Computed values

Calculations on the elementary step MoO(OH)* + * → MoO2* + H* on Mo(321) with r2SCAN+rVV10//rev-vdW-DF2 (remark: this method puts whole depositions too far uphill) yield a reaction energy (each species adsorbed separately) of -1.48 eV.
With rev-vdW-DF2//r2SCAN+rVV10, we obtain for the reaction HfCl4 → HfCl4* (between the inhibitors) at a full inhibitor layer of (dimethylamino)trimethylsilane (bound by SiMe3(NMe2) → SiC3H9* + C2H6N*; 1.3 per nm²) on bare TiSi2(001) in the C54 phase (1.57 nm² supercell) (remark: not checked against measurements; the inhibitors move aside, over an unknown barrier; the slab has a lower form) a reaction energy (from the separated reactants to the adsorbed products) of -2.06 eV.
With optB88-vdW//rev-vdW-DF2, we obtain for OH* + * → H* + O* on Ir(111), with * a surface site (remark: not checked against measurements) a reaction energy (each species adsorbed separately) of -0.25 eV.
With rev-vdW-DF2, we obtain for dissociation of adsorbed cyclo[C(CH2CH2)CHCHCHCH] into cyclo[C(CHCH2)CHCHCHCH]* and H* on Ru(10-11) (remark: not checked against measurements) a reaction energy (each species adsorbed separately) of -0.75 eV.
Calculations on the reaction MoF6 → MoF5* + F* on clean Cu(111) (0.88 nm² supercell) with r2SCAN+rVV10 (remark: not checked against measurements) yield a reaction energy (from the separated reactants to the adsorbed products) of -0.86 eV.
Calculations on the reaction InMe3 → InMe2* + Me* (InMe3 = trimethylindium) on amorphous HfO2 surface with an OH density of 6.7 nm⁻² (1.19 nm² supercell) with rev-vdW-DF2//r2SCAN+rVV10 (remark: not checked against measurements; one patch of a glass that a learned potential made) yield a reaction energy (from the separated reactants to the adsorbed products) of -0.66 eV.
Calculations on CH2* → CH* + H* on the Al-terminated θ-CuAl2(001) surface with r2SCAN+rVV10//rev-vdW-DF2 (remark: not checked against measurements) yield a reaction energy (each species adsorbed separately) of 0.57 eV.
With HSE06-D3(BJ)//r2SCAN+rVV10, we obtain for the etch step (*O)3Si(OH) + HF(g) + H2O(g) → (*O)2SiF(OH) + *OH + H2O(g) (HF breaking the Si-O back bond, with H2O as the proton's relay) on SiO2 (amorphous, free surface OH: 1.4 nm⁻²) (surface Si with pre-reaction bonds to O of 1.62, 1.63, 1.65 and 1.66 Å, of which the 1.66 Å one breaks, lateral cell area 1.45 nm²) (remark: not checked against measurements; one patch of a glass that a learned potential made; one site of one small amorphous model; other bonds change too; the surface is metastable, as it has a lower form) a reaction energy (from the separated reactants to the separated products) of -2.00 eV and a desorption energy of the gaseous product of 0.64 eV.
Calculations on Al(N(CH3)2)2* + TiCl4* → Al(N(CH3)2)2Cl* + TiCl3* on the Al-terminated γ-TiAl(110) surface with optB88-vdW//rev-vdW-DF2 (remark: this method puts whole depositions too far uphill) yield a reaction energy (each species adsorbed separately) of 0.11 eV.
Calculations on *Ti(NH2)F3 → *Ti(NH)F3 + *H on the N/Ti-terminated TiN(100) facet with rev-vdW-DF2 (remark: this method puts whole depositions too far uphill) yield a reaction energy (each species adsorbed separately) of 0.92 eV.
Calculations on dissociation of adsorbed CH2C into CHC* and H* on Al-terminated Al3Ti(110) with optB88-vdW//rev-vdW-DF2 (remark: not checked against measurements) yield a reaction energy (each species adsorbed separately) of 0.52 eV.
With rev-vdW-DF2//r2SCAN+rVV10, we obtain for the reaction O-H* + AlMe2Cl → O-AlMeCl* + CH4 (first ligand exchange) on amorphous Ta2O5 surface with an OH density of 4.7 nm⁻² (1.27 nm² surface cell) (remark: not checked against measurements; one patch of a glass that a learned potential made) a reaction energy (from the separated reactants to the separated products) of -2.81 eV, a reaction energy (from the separated reactants to the separated products, at the best site found) of -3.21 eV and a reaction energy (from the separated reactants to the adsorbed products, before desorption) of -2.16 eV.
With r2SCAN+rVV10, we obtain for the reaction N-H* + HfCl4 → N-HfCl3* + HCl at a full inhibitor layer of CF3COOH (bound by CF3COOH + NH2* → C2O2F3* + NH3; 3.4 per nm²) on amorphous Si3N4 with 4.3 NH2 and 4.3 NH per nm² (1.16 nm² cell) (remark: not checked against measurements; its edge-sharing tetrahedra may be unusually reactive; one patch of a glass that a learned potential made; the slab has a lower form) a reaction energy (from the separated reactants to the adsorbed products) of 0.18 eV and a reaction energy (from the separated reactants to the separated products) of 0.12 eV.
Calculations on the reaction O-H* + SiH2Cl2 → O-SiH2Cl* + HCl (first ligand exchange) on hydroxylated wurtzite ZnO(0001), with 5.6 bridging OH per nm² (1.08 nm² cell) with HSE06-D3(BJ)//r2SCAN+rVV10 (remark: not checked against measurements; other bonds change too; the polar slab has an unscreened field) yield a reaction energy (from the separated reactants to the separated products) of -0.68 eV.
Calculations on the reaction Si-H + NH3 → Si-NH2 + H2 of one molecule with one Si-H bond in hydrogenated amorphous silicon carbonitride (a-SiCN:H, 21 at.% H, Si46N32C26H28 cell) (at a representative 1.47 Å Si–H bond, with the attacked Si coordinated by 1 H, 2 N and 1 C, and the leaving H by 1 Si) with r2SCAN+rVV10 (remark: this method missed its lab check on reaction energies; the glass is a bond-switching model; this glass's gap and easiest reactions may be those of defects) yield a reaction energy (from the free gas and the empty glass, with the by-product removed to the gas, negative if favourable) of 0.07 eV.
With r2SCAN+rVV10//rev-vdW-DF2, we obtain for the reaction Sc(CH3NC(CH3)NCH2)Cp2* → ScCp2* + CH3NC(CH3)NCH2* on Al/Sc-terminated Al3Sc(111) (remark: this method puts whole depositions too far uphill) a reaction energy (each species adsorbed separately) of -0.48 eV.